First-principles data

Compound; Case; Functional; Remark; Energy relative to AbbA BcAbC stacking [meV per unit cell]
a parallel bilayer of Bi2Se3 on InSe in AbbA AbCaB stacking; sites lettered from the bottom, anions in capitals, strained to a common lattice; HSE06-D3(BJ) on r2SCAN+rVV10 geometries; "not checked against measurements; sensitive to the layer spacing, which this method didn't relax"; 154.83